| Compound | Case | Method | Remark | Result |
|---|---|---|---|---|
| amorphous In-Ga-Zn oxide (In:Ga:Zn = 2:1:1) | O atom (bonded to 2 In and 1 Ga; 2.74 Å from the defect) at an O vacancy (charge 0; the missing O was bonded to 2 Ga and 1 Zn; nearest metals Zn at 1.5 Å, Ga at 1.6 Å, Ga at 2.3 Å, Ga at 2.5 Å and Ga at 3.4 Å) | HSE06 on r2SCAN geometries | such values missed their lab check; a learned potential made the glass | C_Q(¹⁷O) 3.79 MHz |
| amorphous InGaZnO4 (cooled at 270 K/ps) | O atom (bonded to 1 In, 1 Ga and 1 Zn; 2.25 Å from the defect) at interstitial H (charge +1; as a hydroxyl; nearest metals In at 2.5 Å, Zn at 2.5 Å, Zn at 2.7 Å, Zn at 2.7 Å and In at 2.7 Å) | LAK on r2SCAN geometries | such values missed their lab check; a learned potential made the glass | C_Q(¹⁷O) 4.65 MHz |
| amorphous mixed oxide of indium, gallium and zinc in the atomic proportions 2:3:1 | O atom (bonded to 1 In, 1 Ga and 1 Zn; 3.05 Å from the defect) at an O vacancy (charge +2; the missing O was bonded to 2 In, 1 Ga and 1 Zn; nearest metals Ga at 1.7 Å, Zn at 2.1 Å, In at 2.4 Å, In at 2.5 Å and In at 3.5 Å) | HSE06 on r2SCAN geometries | such values missed their lab check; a learned potential made the glass; includes a lasting rearrangement of the glass | C_Q(¹⁷O) 5.20 MHz |
| amorphous In-Zn oxide (In:Zn = 5:1) | O atom (of a hydroxyl; neighbours In at 2.25 Å (which has 6 O), In at 2.25 Å (6 O), In at 2.45 Å (5 O); H at 0.987 Å; 0.99 Å from the defect) at an O vacancy holding two H (charge +2; as one H on metal and a hydroxyl; the missing O was bonded to 3 In; nearest metals In at 2.1 Å, In at 2.1 Å, In at 2.3 Å, In at 3.4 Å and In at 3.6 Å) | DFT (r2SCAN) | such values missed their lab check; a learned potential made the glass; includes a lasting rearrangement of the glass | C_Q(¹⁷O) -5.63 MHz; asymmetry parameter of the nuclear quadrupole interaction 0.80 |
| amorphous In-Zn-O with In:Zn = 1:5 | O atom (bonded to 1 In and 3 Zn; 2.88 Å from the defect) at interstitial H (charge -1; as H on metal; nearest metals Zn at 1.7 Å, Zn at 1.9 Å, Zn at 2.3 Å, Zn at 2.6 Å and Zn at 3.1 Å) | LAK on r2SCAN geometries | such values missed their lab check; a learned potential made the glass; usually not the lowest form at this charge | C_Q(¹⁷O) -2.65 MHz |
| amorphous Ga-Zn-O with Ga:Zn = 1:2 | O atom (neighbours Ga at 1.85 Å (which has 4 O), Zn at 1.97 Å (3 O), Zn at 2.06 Å (3 O), Zn at 2.09 Å (5 O); 2.75 Å from the defect) at an O vacancy (charge 0; the missing O was bonded to 1 Ga and 2 Zn; nearest metals Ga at 1.5 Å, Zn at 1.6 Å, Zn at 2.0 Å, Ga at 3.1 Å and Zn at 3.6 Å) | LAK on r2SCAN geometries | such values missed their lab check; a learned potential made the glass; the sign means little, as η is near 1 | C_Q(¹⁷O) 2.58 MHz; asymmetry parameter of the nuclear quadrupole interaction 0.92 |
| amorphous In-Zn-O with In:Zn = 1:2 | O atom (of a hydroxyl; neighbours Zn at 2.02 Å (which has 4 O), In at 2.16 Å (5 O), In at 2.34 Å (6 O); H at 1.010 Å; 1.01 Å from the defect) at interstitial H (charge +1; as a hydroxyl; nearest metals Zn at 2.4 Å, Zn at 2.6 Å, Zn at 2.6 Å, In at 2.7 Å and In at 2.8 Å) | LAK on r2SCAN geometries | such values missed their lab check; a learned potential made the glass; the sign means little, as η is near 1 | C_Q(¹⁷O) -4.38 MHz; asymmetry parameter of the nuclear quadrupole interaction 0.91 |
| amorphous In-Zn-O with In:Zn = 1:3 | O atom (bonded to 1 In and 3 Zn; to 4 Zn without the defect; 3.60 Å from the defect) at an O vacancy (charge +2; the missing O was bonded to 1 In and 3 Zn; nearest metals In at 2.1 Å, Zn at 2.3 Å, Zn at 2.7 Å, Zn at 3.1 Å and Zn at 3.2 Å) | HSE06 on r2SCAN geometries | such values missed their lab check; a learned potential made the glass | C_Q(¹⁷O) 3.90 MHz |